First-principles data

Q: What does LAK on r2SCAN geometries give for an O atom (bonded to 2 Ga and 1 Zn; 3.55 Å from the defect) at an O vacancy holding one H (charge -1; as H on metal; the missing O was bonded to 2 In, 1 Ga and 1 Zn; nearest metals Zn at 1.6 Å, In at 2.0 Å, In at 2.7 Å, Ga at 3.3 Å and Zn at 3.4 Å) in a-InGaZnO4 (low density, 5.53 g/cc) (remark: such values missed their lab check; a learned potential made the glass; metals trap two of the electrons, and in HSE06 such forms are almost never as stable as charge +1; includes a lasting rearrangement of the glass)?
A: The ¹⁷O quadrupole coupling constant (C_Q) is 5.57 MHz.

Task: estimate the r2SCAN+rVV10 result for SiH2(NEt2)2 adsorbed on hydroxylated rutile SnO2(110), with 4.7 terminal OH and 4.7 bridging OH per nm² (coverage 0.58 per nm², intact) (remark: the gap nearly closes, so it's sensitive to the cell and method; at best metastable, as a reacted form is lower in r2SCAN+rVV10).
Answer: adsorption-induced deformation energy of the surface 0.14 eV, E_def(adsorbate) 0.22 eV, interaction energy of the deformed adsorbate and surface -1.23 eV and nonlocal dispersion component of E_ads -0.67 eV

Task: estimate the ωB97X-D3(BJ) result for gaseous TaCl4(OMe)⁺ (doublet, cation of: tetrachloro(methoxo)tantalum).
Answer: ∠(Cl–Ta–O)_max 106 deg

Task: estimate the ωB97M-V//ωB97X-D3(BJ) result for gaseous YCl3(CO) (name: carbonyltrichloroyttrium).
Answer: contribution of chlorine 3p atomic orbitals to the molecular orbital that loses an electron on vertical ionization 100 % and root-mean-square orbital radius r_rms of the electron removed by vertical ionization 2.6 Å

Q: What does PBEsol ΔSCF on HSE06 geometries give for an O atom (bonded to 3 Al at 1.73 to 2.07 Å; 4.2 Å into the amorphous Al2O3 from the interface) in a stack of a-Al2O3 on a-In3GaZn2O8 (remark: atoms' shifts narrowly missed their lab check; one small model of the interface; includes this model's interface dipole)?
A: The ΔBE(O 1s) vs. the amorphous In3GaZn2O8 interior mean is 0.41 eV, the initial-state component of the oxygen 1s chemical shift from the mean peak position inside the amorphous In3GaZn2O8 is -0.87 eV and the total minus initial-state O 1s core-level shift (both relative to the mean line inside the amorphous In3GaZn2O8) is 1.28 eV.

Q: What does DD-PBE0 give for the N-for-O substitution in amorphous Ga-Zn oxide with 1 Ga to every 1 Zn (at an O site originally bonded to Ga at 1.83 Å, Zn at 1.97 Å, Zn at 2.07 Å, Zn at 2.31 Å) (remark: a learned potential made the glass; not checked against measurements, and a related check on crystals missed; one site in one model)?
A: The O vacancy filling energy relative to ½N2 (q = 0 empty, q = -1 filled, E_F at the CBM, negative if exothermic) is -0.80 eV and the O vacancy filling energy relative to ½N2 (q = +2 empty, q = -1 filled, E_F at the CBM, negative if exothermic) is -3.75 eV.

Task: estimate the rev-vdW-DF2 result for the reaction CHCHCHC(CH)CHC* → CCHCHC(CH)CHC* + H* on Ru(0001) (remark: not checked against measurements).
Answer: reaction energy for separately adsorbed reactants and products -0.34 eV

Task: estimate the HSE06 ΔSCF on r2SCAN+rVV10 geometries result for an O atom (bonded to Mo, and to Hf of the surface) of intact adsorbed MoO2Cl2 on F-terminated m-HfO2(-111) (18.3 F nm⁻²) (coverage 0.76 per nm²) (remark: its lab check passed, but had no case like this; the surface is metastable, as it has a lower form; a bond of the surface opens).
Answer: O 1s core-electron binding energy (CEBE) from the adsorbate-free substrate's vacuum level on a scale anchored to one measured line 538.23 eV and O 1s core-level shift with respect to the substrate line 0.29 eV